Computed values

Within r²SCAN+rVV10, CrVS₄ (P-6m2) is found to have a bulk modulus of 45 GPa.
La₄GeSbTe₂ (P2/m) was studied in r²SCAN+rVV10, where its bulk modulus equals 59 GPa.
Within r²SCAN, Ca₄Ag₃In (R-3m) is found to have a bulk modulus of 40 GPa.
Within r²SCAN+rVV10, Ba₂YS₃ (P-3m1) is found to have a bulk modulus of 62 GPa.
GaGeAsSe (P3m1) was studied in r²SCAN+rVV10, where its bulk modulus equals 33 GPa.
Within r²SCAN, CaCo₂Si₂N (I4/mmm) is found to have a bulk modulus of 154 GPa.
Sr₂AuZn₃Ge₄ (P-4m2) was studied in r²SCAN, where its bulk modulus equals 68 GPa.
ZrGaSi (Cmcm) was studied in r²SCAN, where its bulk modulus equals 119 GPa.